formula & space group & case & functional & remark & result \\
\hline
Cd2ZnCl6 & P-3m1 & - & LDA & - & energy of formation -1.3 eV per atom \\
Fe2CoPd & No. 123 & - & SCAN & - & density of states within about 0.2 eV of the Fermi level 0.439 states/eV per atom; mean Fermi velocity 4.652 10⁵ m/s; spin polarisation near the Fermi level -43.06 %; largest spin moment on one atom 3.117 μB \\
Ta2V2CN3 & No. 12 & - & r2SCAN & doubtful: it includes the strain energy of another functional's geometry & energy of formation -1.1 eV per atom \\
W2Mo2S5Se3 & - & nanosheet, +1.2% in-plane uniaxial strain perpendicular to the shortest lattice vector & optB88-vdW & - & theoretical smallest direct gap 1.596 eV \\
HfCrN2 & P-6m2 & - & r2SCAN & - & theoretical band gap 0.0 eV \\
Si2GeSn & Pmm2 & +1% biaxial strain in the (001) plane & LDA & without LO-TO splitting & top optical phonon 445 cm⁻¹ \\
BaPbV2O6 & No. 187 & - & PBE & doubtful: the gap is so narrow that the bands may be crossed or inverted & theoretical band gap 0.1 eV \\
Fe2CoNi & No. 47 & (001)-plane biaxial strain: +2%, cell clamped out of plane & LDA & - & theoretical band gap 0.0 eV \\
Ir2NiCuAl8 & No. 21 & - & r2SCAN & doubtful: it includes the strain energy of another functional's geometry & energy of formation -0.5 eV per atom \\
Ga2AlN3 & No. 44 & uniaxial strain ε = -1% along [010] & PBEsol & - & volume 11 Å³ per atom \\
CsInCl4 & No. 137 & (001)-plane biaxial strain: -2.25%, cell clamped out of plane & HSE06@PBE & - & theoretical band gap 5.1 eV \\
MgCd4ZnS6 & P3m1 & - & HSE06@PBE & - & theoretical band gap 2.3 eV \\
PbGeSiN4 & No. 6 & - & HSE06@PBE & - & theoretical smallest direct gap 1.560 eV \\
PdNiSi2 & No. 31 & +1% equibiaxial strain in (100) & SevenNet-l3i5 (machine-learned potential) & - & energy relative to the unstrained cell 0.733 meV/atom; mean in-plane stress, positive in tension 0.863 GPa \\
thorium titanate & No. 15 & - & r2SCAN & - & shortest distance from Ti to its first shell of neighbours 1.863 Å; longest distance from Ti to its first shell of neighbours 2.019 Å \\
ordered Ge0.7Si0.3 & No. 160 & -3% equibiaxial strain in (0001) & GFN1-xTB (tight binding) & - & volume 23 Å³ per atom \\
Li2MnO2F & Cc & -1% biaxial strain in the (001) plane & CHGNet 0.3.0 (machine-learned potential) & - & energy relative to the unstrained cell 0.762 meV/atom; mean in-plane stress, positive in tension -1.292 GPa \\
GaAlSb2 & P3m1 & +1.5% uniaxial strain along [11-20], other dimensions held & PBE+D3 & - & hole mass (harmonic mean over directions) 0.082 m_e \\
RbKCa2F6 & Fm-3m & - & WC & doubtful & hole mass (harmonic mean over directions) 3.542 m_e \\
MoTaNbC3 & No. 156 & - & MACE-MPA-0 (machine-learned potential) & - & energy of formation -0.4 eV per atom \\
Sr3ZrTi2O9 & No. 164 & under +1.5% shear between [11-20] and [0001] & WC & - & theoretical band gap 2.1 eV \\
Mn6RuPtC2 & No. 123 & constrained to the Mn6RuPtN2 lattice & PBE & doubtful & net moment 0.9 μB per atom \\
NbW & No. 221 & - & LDA & - & energy of formation -0.1 eV per atom \\
ordered Sc0.5Al0.5N & No. 123 & - & PET-MAD-S 1.6+D3(BJ) (machine-learned potential) & - & volume 10 Å³ per atom \\
InGa2P2Sb & No. 44 & - & PET-OMat-S (machine-learned potential) & - & bulk modulus 57 GPa \\
CoFe & No. 221 & - & MACE-MPA-0 (machine-learned potential) & doubtful: the cells may differ in a second way, such as a distortion that only some of them made, so their differences needn't come from the stated change & energy relative to the R-3m order -117.3 meV/atom \\
La4Y2O9 & No. 12 & -1.5% equibiaxial strain in (100) & PBEsol & - & hole mass (harmonic mean over directions) 1.509 m_e; energy relative to the unstrained cell 3.975 meV/atom; mean in-plane stress, positive in tension -2.902 GPa \\
ordered PbSe0.5S0.5 & No. 115 & - & r2SCAN & - & density 5.746 g/cm³; mean distance to the nearest neighbour 2.886 Å; lattice constant a 4.772 Å; lattice constant c 6.669 Å; mean distance from the Pb site to its 4 nearest neighbours 2.912 Å \\
La2NiGeO6 & P4/mmm & - & PBEsol & - & volume 11 Å³ per atom \\
rhombohedral germanium(II) telluride & - & -0.8% equibiaxial strain in (10-10) & PBEsol & - & energy relative to the unstrained cell 1.072 meV/atom; mean in-plane stress, positive in tension -0.709 GPa \\
In5GaS6 & - & nanosheet, constrained to the In5GaSe6 lattice & HSE06@PBE & - & ionization potential 6.5 eV \\
WTeSe & - & nanosheet & rev-vdW-DF2 & - & electron affinity 3.6 eV \\